formula	space group	case	method	remark	result	observed
trigonal magnesium cadmium mercury sulfide (MgCd2HgS4)	No. 156	-	TM	-	harmonic mean of the directional hole effective masses 0.382 m0	-
WO3	Pm-3m	at 5 GPa	r²SCAN	doubtful	harmonic mean of the directional hole effective masses 1.628 m0	-
orthorhombic yttrium trihydride	No. 59	-	HLE17	-	harmonic mean of the directional hole effective masses 0.632 m0	-
C10H4Cl5NO2S	P-1	-3% uniaxial strain along [001]	BEEF-vdW	doubtful	harmonic mean of the directional hole effective masses 4.604 m0	-
In2Al3As3Sb2	Imm2	-	r²SCAN+D3(BJ)	-	harmonic mean of the directional hole effective masses 0.175 m0	-
BaSrSbCl	R3m	-	r²SCAN	-	harmonic mean of the directional hole effective masses 0.657 m0; VRH shear modulus G 10.69 GPa; Young's modulus E in the Hill approximation 27.79 GPa; C11 44.28 GPa; C12 21.05 GPa	-
tetragonal carbon diselenide	No. 136	+1.5% shear strain between [110] and [001]	PBEsol+D3	doubtful	harmonic mean of the directional hole effective masses 0.951 m0	-
monoclinic C6H14Te5	No. 5	at 3 GPa	r²SCAN+D3(BJ)	doubtful	harmonic mean of the directional hole effective masses 1.359 m0	-
monoclinic PS3F	No. 7	+3.6% biaxial strain in the (100) plane, other dimensions held	rev-vdW-DF2	-	harmonic mean of the directional hole effective masses 1.220 m0; strain energy 4.283 meV/atom; half-trace of the in-plane stress tensor (compression negative) 0.740 GPa	-
tetragonal Al4C2SSe	No. 82	-	optB88-vdW	-	harmonic mean of the directional hole effective masses 0.447 m0	-
trigonal cesium lithium zirconium fluoride (CsLiZrF6)	No. 149	+1.5% biaxial strain in the (0001) plane	r²SCAN	-	harmonic mean of the directional hole effective masses 2.598 m0; strain energy 0.989 meV/atom; half-trace of the in-plane stress tensor (compression negative) 0.768 GPa	-
trigonal silicon carbide	No. 156	-	GFN1-xTB (tight binding)	-	harmonic mean of the directional hole effective masses 0.940 m0	SiC (alpha, wurtzite, P63mc): hole mass = 1 m_e (300 K)
Mg2PbCl6	P-31m	-	GGA-PBEsol	doubtful	harmonic mean of the directional hole effective masses 1.287 m0	-
triclinic Al3GaP4S12Se4	No. 1	+1% biaxial strain in the (001) plane, other dimensions held	r²SCAN	-	harmonic mean of the directional hole effective masses 1.003 m0; strain energy 0.831 meV/atom; half-trace of the in-plane stress tensor (compression negative) 0.650 GPa	-
C5FeSe5	C2/c	-	LDA+U	-	harmonic mean of the directional hole effective masses 0.868 m0	-
MgCd2Se3	P3m1	on the lattice of MgCd2S3	r²SCAN	-	harmonic mean of the directional hole effective masses 0.350 m0	-